Computed values

Compound  System  Theory  Remark  Result
P4mm BaTiO₃(001) slab between two RuO₂-terminated SrRuO₃(001) electrodes held at the same potential  17 cation planes thick, ending in BaO, cubic perovskite SrRuO3 strained to fit the film, abrupt single-domain model, with Sr in place of all the outermost cations at its top interface, polarized toward the top interface, planes counted from the interface that the polarization points away from  r2SCAN+rVV10  not checked against measurements  layer-resolved out-of-plane cation–anion polar shift (cation layer 1) 0.03 angstrom; layer-resolved out-of-plane cation–anion polar shift (cation layer 2) 0.08 angstrom; layer-resolved out-of-plane cation–anion polar shift (cation layer 3) 0.07 angstrom; layer-resolved out-of-plane cation–anion polar shift (cation layer 4) 0.08 angstrom; layer-resolved out-of-plane cation–anion polar shift (cation layer 5) 0.07 angstrom; layer-resolved out-of-plane cation–anion polar shift (cation layer 6) 0.09 angstrom
Ir(001)/w-AlN(0001)/Ir(001) capacitor in short circuit  monodomain ferroelectric 8 cation layers thick, fcc Ir strained to be commensurate with it, sharp interfaces, layers indexed from the interface where P points into the film  r2SCAN+rVV10  not checked against measurements  layer-resolved out-of-plane cation–anion polar shift (cation layer 1) 0.54 angstrom; layer-resolved out-of-plane cation–anion polar shift (cation layer 2) 0.60 angstrom; layer-resolved out-of-plane cation–anion polar shift (cation layer 3) 0.60 angstrom; layer-resolved out-of-plane cation–anion polar shift (cation layer 4) 0.59 angstrom; layer-resolved out-of-plane cation–anion polar shift (cation layer 5) 0.59 angstrom; layer-resolved out-of-plane cation–anion polar shift (cation layer 6) 0.59 angstrom
a shorted capacitor of polar (Pca21) Hf0.5Zr0.5O2 (111) between Ru(0001) electrodes  6 cation planes thick, ordered alloy, hcp Ru strained to fit the film, abrupt single-domain model, polarization counted from cubic fluorite, with 1/2 O added for each outermost cation at its top interface, polarized away from the top interface, planes counted from the interface that the polarization points away from  r2SCAN+rVV10  not checked against measurements  layer-resolved out-of-plane cation–anion polar shift (cation layer 1) 0.17 angstrom; layer-resolved out-of-plane cation–anion polar shift (cation layer 2) 0.15 angstrom; layer-resolved out-of-plane cation–anion polar shift (cation layer 3) 0.16 angstrom; layer-resolved out-of-plane cation–anion polar shift (cation layer 4) 0.16 angstrom; layer-resolved out-of-plane cation–anion polar shift (cation layer 5) 0.16 angstrom; layer-resolved out-of-plane cation–anion polar shift (cation layer 6) 0.20 angstrom
RuO₂/AlN/RuO₂ stack in short circuit ((0001)-oriented wurtzite film, O-terminated (101) electrodes)  8 cation planes thick, rutile RuO2 strained to fit the film, single domain, planes counted from the interface that the polarization points away from  r2SCAN+rVV10  not checked against measurements; an electrode reconstructed; an interface reacted  layer-resolved out-of-plane cation–anion polar shift (cation layer 1) 1.13 angstrom; layer-resolved out-of-plane cation–anion polar shift (cation layer 2) 0.56 angstrom; layer-resolved out-of-plane cation–anion polar shift (cation layer 3) 0.56 angstrom; layer-resolved out-of-plane cation–anion polar shift (cation layer 4) 0.56 angstrom; layer-resolved out-of-plane cation–anion polar shift (cation layer 5) 0.56 angstrom; layer-resolved out-of-plane cation–anion polar shift (cation layer 6) 0.56 angstrom
TaN/ZnO/TaN stack in short circuit ((0001)-oriented wurtzite film, Ta-terminated (111) electrodes)  8 cation planes thick, rock-salt TaN strained to fit the film, single domain, planes counted from the interface that the polarization points away from  r2SCAN+rVV10  not checked against measurements; an interface reacted  layer-resolved out-of-plane cation–anion polar shift (cation layer 1) 2.38 angstrom; layer-resolved out-of-plane cation–anion polar shift (cation layer 2) 0.61 angstrom; layer-resolved out-of-plane cation–anion polar shift (cation layer 3) 0.62 angstrom; layer-resolved out-of-plane cation–anion polar shift (cation layer 4) 0.62 angstrom; layer-resolved out-of-plane cation–anion polar shift (cation layer 5) 0.62 angstrom; layer-resolved out-of-plane cation–anion polar shift (cation layer 6) 0.62 angstrom
TiN(001)/P4mm-PbTiO₃(001)/TiN(001) capacitor under short-circuit boundary conditions  17 cation planes thick, ending in TiO2, rock-salt TiN strained to fit the film, abrupt single-domain model, planes counted from the interface that the polarization points away from  r2SCAN+rVV10  not checked against measurements; the electrode is strained by up to 8.1%  layer-resolved out-of-plane cation–anion polar shift (cation layer 1) 0.35 angstrom; layer-resolved out-of-plane cation–anion polar shift (cation layer 2) 0.43 angstrom; layer-resolved out-of-plane cation–anion polar shift (cation layer 3) 0.33 angstrom; layer-resolved out-of-plane cation–anion polar shift (cation layer 4) 0.44 angstrom; layer-resolved out-of-plane cation–anion polar shift (cation layer 5) 0.32 angstrom; layer-resolved out-of-plane cation–anion polar shift (cation layer 6) 0.43 angstrom
a shorted capacitor of polar (Pca21) HfO2 (111) between Ru(0001) electrodes  4 cation planes thick, hcp Ru strained to fit the film, abrupt single-domain model, polarization counted from cubic fluorite, planes counted from the interface that the polarization points away from  r2SCAN+rVV10  not checked against measurements  layer-resolved out-of-plane cation–anion polar shift (cation layer 1) 0.16 angstrom; layer-resolved out-of-plane cation–anion polar shift (cation layer 2) 0.19 angstrom; layer-resolved out-of-plane cation–anion polar shift (cation layer 3) 0.18 angstrom; layer-resolved out-of-plane cation–anion polar shift (cation layer 4) 0.23 angstrom
tetragonal PbTiO₃(001) thin film (space group P4mm) with platinum (001) top and bottom electrodes shorted together  17 cation planes thick, ending in PbO, fcc Pt strained to fit the film, abrupt single-domain model, with La in place of all the outermost cations at its top interface, polarized toward the top interface, planes counted from the interface that the polarization points away from  r2SCAN+rVV10  not checked against measurements  layer-resolved out-of-plane cation–anion polar shift (cation layer 1) 0.34 angstrom; layer-resolved out-of-plane cation–anion polar shift (cation layer 2) 0.18 angstrom; layer-resolved out-of-plane cation–anion polar shift (cation layer 3) 0.26 angstrom; layer-resolved out-of-plane cation–anion polar shift (cation layer 4) 0.21 angstrom; layer-resolved out-of-plane cation–anion polar shift (cation layer 5) 0.26 angstrom; layer-resolved out-of-plane cation–anion polar shift (cation layer 6) 0.21 angstrom
a shorted capacitor of wurtzite AlN (0001) between Zr-ended ZrB2(0001) electrodes  8 cation planes thick, AlB2-type ZrB2 strained to fit the film, abrupt single-domain model, planes counted from the interface that the polarization points away from  r2SCAN+rVV10  not checked against measurements  layer-resolved out-of-plane cation–anion polar shift (cation layer 1) 0.65 angstrom; layer-resolved out-of-plane cation–anion polar shift (cation layer 2) 0.61 angstrom; layer-resolved out-of-plane cation–anion polar shift (cation layer 3) 0.62 angstrom; layer-resolved out-of-plane cation–anion polar shift (cation layer 4) 0.62 angstrom; layer-resolved out-of-plane cation–anion polar shift (cation layer 5) 0.62 angstrom; layer-resolved out-of-plane cation–anion polar shift (cation layer 6) 0.62 angstrom
Al(111)/w-Al₀.₆₇Sc₀.₃₃N(0001)/Al(111) capacitor in short circuit  8 cation planes thick, ordered alloy with zigzag chains of the rarer cation, fcc Al strained to fit the film, abrupt single-domain model, with 1/3 O added for each outermost cation at its top interface, polarized away from the top interface, planes counted from the interface that the polarization points away from  r2SCAN+rVV10  not checked against measurements; an electrode reconstructed  layer-resolved out-of-plane cation–anion polar shift (cation layer 1) 0.45 angstrom; layer-resolved out-of-plane cation–anion polar shift (cation layer 2) 0.47 angstrom; layer-resolved out-of-plane cation–anion polar shift (cation layer 3) 0.47 angstrom; layer-resolved out-of-plane cation–anion polar shift (cation layer 4) 0.47 angstrom; layer-resolved out-of-plane cation–anion polar shift (cation layer 5) 0.47 angstrom; layer-resolved out-of-plane cation–anion polar shift (cation layer 6) 0.47 angstrom
Pt(111)/w-Al₀.₆₇Sc₀.₃₃N(0001)/Pt(111) capacitor in short circuit  8 cation planes thick, ordered alloy with zigzag chains of the rarer cation, fcc Pt strained to fit the film, abrupt single-domain model, with Al in place of all the outermost cations at its top interface, polarized away from the top interface, planes counted from the interface that the polarization points away from  r2SCAN+rVV10  not checked against measurements  layer-resolved out-of-plane cation–anion polar shift (cation layer 1) 0.39 angstrom; layer-resolved out-of-plane cation–anion polar shift (cation layer 2) 0.50 angstrom; layer-resolved out-of-plane cation–anion polar shift (cation layer 3) 0.51 angstrom; layer-resolved out-of-plane cation–anion polar shift (cation layer 4) 0.51 angstrom; layer-resolved out-of-plane cation–anion polar shift (cation layer 5) 0.51 angstrom; layer-resolved out-of-plane cation–anion polar shift (cation layer 6) 0.51 angstrom
NiSi₂/Al₀.₆₇Sc₀.₃₃N/NiSi₂ stack in short circuit ((0001)-oriented wurtzite film, Si-terminated (111) electrodes)  8 cation planes thick, ordered alloy with zigzag chains of the rarer cation, fluorite-type NiSi2 strained to fit the film, abrupt single-domain model, polarized from bottom to top, with one N moved from the film's outermost layer into the electrode at the bottom interface, one per 83 Å², neutral cell, planes counted from the interface that the polarization points away from  r2SCAN+rVV10  not checked against measurements; an electrode reconstructed; the defect is spread over several sites  layer-resolved out-of-plane cation–anion polar shift (cation layer 1) 0.46 angstrom; layer-resolved out-of-plane cation–anion polar shift (cation layer 2) 0.51 angstrom; layer-resolved out-of-plane cation–anion polar shift (cation layer 3) 0.51 angstrom; layer-resolved out-of-plane cation–anion polar shift (cation layer 4) 0.51 angstrom; layer-resolved out-of-plane cation–anion polar shift (cation layer 5) 0.51 angstrom; layer-resolved out-of-plane cation–anion polar shift (cation layer 6) 0.50 angstrom
TaN/Ga₀.₆₇Sc₀.₃₃N/TaN stack in short circuit ((0001)-oriented wurtzite film, N-terminated (111) electrodes)  8 cation layers thick, ordered alloy with zigzag minority-cation chains, rocksalt TaN strained to match the film, abrupt interfaces, single domain, layers numbered from the interface the polarization points away from  r2SCAN+rVV10  not checked against measurements; the electrode is strained by up to 6.5%; an electrode reconstructed  layer-resolved out-of-plane cation–anion polar shift (cation layer 1) 0.51 angstrom; layer-resolved out-of-plane cation–anion polar shift (cation layer 2) 0.56 angstrom; layer-resolved out-of-plane cation–anion polar shift (cation layer 3) 0.58 angstrom; layer-resolved out-of-plane cation–anion polar shift (cation layer 4) 0.58 angstrom; layer-resolved out-of-plane cation–anion polar shift (cation layer 5) 0.58 angstrom; layer-resolved out-of-plane cation–anion polar shift (cation layer 6) 0.58 angstrom
a shorted capacitor of tetragonal (P4mm) BaTiO3 (001) between Au(001) electrodes  16 cation planes thick, ending in TiO2 below and BaO above, fcc Au strained to fit the film, abrupt single-domain model, polarized toward the top interface, reached by spontaneous reversal from the opposite polarity, planes counted from the interface that the polarization points away from  r2SCAN+rVV10  not checked against measurements  layer-resolved out-of-plane cation–anion polar shift (cation layer 1) 0.13 angstrom; layer-resolved out-of-plane cation–anion polar shift (cation layer 2) 0.09 angstrom; layer-resolved out-of-plane cation–anion polar shift (cation layer 3) 0.15 angstrom; layer-resolved out-of-plane cation–anion polar shift (cation layer 4) 0.13 angstrom; layer-resolved out-of-plane cation–anion polar shift (cation layer 5) 0.15 angstrom; layer-resolved out-of-plane cation–anion polar shift (cation layer 6) 0.13 angstrom
ZrN/Al₀.₆₇Sc₀.₃₃N/ZrN stack in short circuit ((0001)-oriented wurtzite film, N-terminated (111) electrodes)  8 cation layers thick, ordered alloy with zigzag minority-cation chains, rocksalt ZrN strained to match the film, abrupt interfaces, single domain, layers numbered from the interface the polarization points away from  r2SCAN+rVV10  not checked against measurements; an electrode reconstructed  layer-resolved out-of-plane cation–anion polar shift (cation layer 1) 0.47 angstrom; layer-resolved out-of-plane cation–anion polar shift (cation layer 2) 0.48 angstrom; layer-resolved out-of-plane cation–anion polar shift (cation layer 3) 0.48 angstrom; layer-resolved out-of-plane cation–anion polar shift (cation layer 4) 0.48 angstrom; layer-resolved out-of-plane cation–anion polar shift (cation layer 5) 0.48 angstrom; layer-resolved out-of-plane cation–anion polar shift (cation layer 6) 0.48 angstrom
a shorted capacitor of tetragonal (P4mm) PbTiO3 (001) between Ag(001) electrodes  17 cation planes thick, ending in TiO2, fcc Ag strained to fit the film, abrupt single-domain model, planes counted from the interface that the polarization points away from  r2SCAN+rVV10  not checked against measurements; the electrode is strained by up to 5.0%  layer-resolved out-of-plane cation–anion polar shift (cation layer 1) 0.29 angstrom; layer-resolved out-of-plane cation–anion polar shift (cation layer 2) 0.22 angstrom; layer-resolved out-of-plane cation–anion polar shift (cation layer 3) 0.24 angstrom; layer-resolved out-of-plane cation–anion polar shift (cation layer 4) 0.27 angstrom; layer-resolved out-of-plane cation–anion polar shift (cation layer 5) 0.23 angstrom; layer-resolved out-of-plane cation–anion polar shift (cation layer 6) 0.28 angstrom
TiN/Al₀.₆₇Sc₀.₃₃N/TiN stack in short circuit ((0001)-oriented wurtzite film, Ti-terminated (111) electrodes)  8 cation planes thick, ordered alloy with zigzag chains of the rarer cation, rock-salt TiN strained to fit the film, single domain, with 1/3 N added for each outermost cation at its top interface, polarized away from the top interface, planes counted from the interface that the polarization points away from  r2SCAN+rVV10  not checked against measurements; the electrode is strained by up to 5.6%; an interface reacted  layer-resolved out-of-plane cation–anion polar shift (cation layer 1) 0.91 angstrom; layer-resolved out-of-plane cation–anion polar shift (cation layer 2) 0.58 angstrom; layer-resolved out-of-plane cation–anion polar shift (cation layer 3) 0.55 angstrom; layer-resolved out-of-plane cation–anion polar shift (cation layer 4) 0.57 angstrom; layer-resolved out-of-plane cation–anion polar shift (cation layer 5) 0.57 angstrom; layer-resolved out-of-plane cation–anion polar shift (cation layer 6) 0.56 angstrom
ZrN/Al₀.₇₅Sc₀.₂₅N/ZrN stack in short circuit ((0001)-oriented wurtzite film, Zr-terminated (111) electrodes)  8 cation layers thick, ordered alloy with zigzag minority-cation chains, rocksalt ZrN strained to match the film, abrupt interfaces, single domain, layers numbered from the interface the polarization points away from  r2SCAN+rVV10  not checked against measurements  layer-resolved out-of-plane cation–anion polar shift (cation layer 1) 0.69 angstrom; layer-resolved out-of-plane cation–anion polar shift (cation layer 2) 0.58 angstrom; layer-resolved out-of-plane cation–anion polar shift (cation layer 3) 0.57 angstrom; layer-resolved out-of-plane cation–anion polar shift (cation layer 4) 0.57 angstrom; layer-resolved out-of-plane cation–anion polar shift (cation layer 5) 0.58 angstrom; layer-resolved out-of-plane cation–anion polar shift (cation layer 6) 0.58 angstrom
capacitor stack at 0 V (film: wurtzite AlN (0001), both electrodes: Hf (0001))  8 cation planes thick, hcp Hf strained to fit the film, single domain, planes counted from the interface that the polarization points away from  r2SCAN+rVV10  not checked against measurements; an interface reacted  layer-resolved out-of-plane cation–anion polar shift (cation layer 1) 3.55 angstrom; layer-resolved out-of-plane cation–anion polar shift (cation layer 2) 0.58 angstrom; layer-resolved out-of-plane cation–anion polar shift (cation layer 3) 0.60 angstrom; layer-resolved out-of-plane cation–anion polar shift (cation layer 4) 0.59 angstrom; layer-resolved out-of-plane cation–anion polar shift (cation layer 5) 0.59 angstrom; layer-resolved out-of-plane cation–anion polar shift (cation layer 6) 0.59 angstrom
Pt(111)/w-AlN(0001)/Pt(111) capacitor in short circuit  monodomain ferroelectric 6 cation layers thick, fcc Pt strained to be commensurate with it, sharp interfaces, layers indexed from the interface where P points into the film  r2SCAN+rVV10  not checked against measurements; an electrode reconstructed  layer-resolved out-of-plane cation–anion polar shift (cation layer 1) 0.51 angstrom; layer-resolved out-of-plane cation–anion polar shift (cation layer 2) 0.59 angstrom; layer-resolved out-of-plane cation–anion polar shift (cation layer 3) 0.59 angstrom; layer-resolved out-of-plane cation–anion polar shift (cation layer 4) 0.59 angstrom; layer-resolved out-of-plane cation–anion polar shift (cation layer 5) 0.59 angstrom; layer-resolved out-of-plane cation–anion polar shift (cation layer 6) 0.63 angstrom
a shorted capacitor of wurtzite AlN (0001) between N-ended MoN(0001) electrodes  8 cation planes thick, NiAs-type MoN strained to fit the film, abrupt single-domain model, planes counted from the interface that the polarization points away from  r2SCAN+rVV10  not checked against measurements; an electrode reconstructed  layer-resolved out-of-plane cation–anion polar shift (cation layer 1) 0.50 angstrom; layer-resolved out-of-plane cation–anion polar shift (cation layer 2) 0.58 angstrom; layer-resolved out-of-plane cation–anion polar shift (cation layer 3) 0.60 angstrom; layer-resolved out-of-plane cation–anion polar shift (cation layer 4) 0.60 angstrom; layer-resolved out-of-plane cation–anion polar shift (cation layer 5) 0.60 angstrom; layer-resolved out-of-plane cation–anion polar shift (cation layer 6) 0.60 angstrom
VN(001)/P4mm-KNbO₃(001)/VN(001) capacitor under short-circuit boundary conditions  17 cation planes thick, ending in KO, rock-salt VN strained to fit the film, abrupt single-domain model, polarity named as it started, planes counted from the interface that the polarization points away from  r2SCAN+rVV10  not checked against measurements; the film lost most of its polarization as it relaxed  layer-resolved out-of-plane cation–anion polar shift (cation layer 1) 0.50 angstrom; layer-resolved out-of-plane cation–anion polar shift (cation layer 2) 0.24 angstrom; layer-resolved out-of-plane cation–anion polar shift (cation layer 3) 0.15 angstrom; layer-resolved out-of-plane cation–anion polar shift (cation layer 4) 0.19 angstrom; layer-resolved out-of-plane cation–anion polar shift (cation layer 5) 0.10 angstrom; layer-resolved out-of-plane cation–anion polar shift (cation layer 6) 0.14 angstrom
IrO₂/AlN/IrO₂ stack in short circuit ((0001)-oriented wurtzite film, O-terminated (101) electrodes)  8 cation planes thick, rutile IrO2 strained to fit the film, single domain, planes counted from the interface that the polarization points away from  r2SCAN+rVV10  not checked against measurements; an electrode reconstructed; an interface reacted  layer-resolved out-of-plane cation–anion polar shift (cation layer 1) 0.99 angstrom; layer-resolved out-of-plane cation–anion polar shift (cation layer 2) 0.58 angstrom; layer-resolved out-of-plane cation–anion polar shift (cation layer 3) 0.58 angstrom; layer-resolved out-of-plane cation–anion polar shift (cation layer 4) 0.58 angstrom; layer-resolved out-of-plane cation–anion polar shift (cation layer 5) 0.58 angstrom; layer-resolved out-of-plane cation–anion polar shift (cation layer 6) 0.58 angstrom
Cr(110)/w-AlN(0001)/Cr(110) capacitor in short circuit  8 cation planes thick, bcc Cr strained to fit the film, abrupt single-domain model, planes counted from the interface that the polarization points away from  r2SCAN+rVV10  not checked against measurements  layer-resolved out-of-plane cation–anion polar shift (cation layer 1) 0.60 angstrom; layer-resolved out-of-plane cation–anion polar shift (cation layer 2) 0.60 angstrom; layer-resolved out-of-plane cation–anion polar shift (cation layer 3) 0.60 angstrom; layer-resolved out-of-plane cation–anion polar shift (cation layer 4) 0.60 angstrom; layer-resolved out-of-plane cation–anion polar shift (cation layer 5) 0.60 angstrom; layer-resolved out-of-plane cation–anion polar shift (cation layer 6) 0.60 angstrom